DFT results

crystal; space group; case; theory; result
delta-NNb; -; pressure: 4.5 GPa; r2SCAN meta-GGA; DOS within ~0.2 eV of E_F 0.491 states/eV per atom
Mo2W; Fmmm; biaxially strained by +0.75% in the (001) plane; PW91; "DOS within ~0.2 eV of E_F 0.561 states/eV per atom; average Fermi velocity 7.443 10⁵ m/s"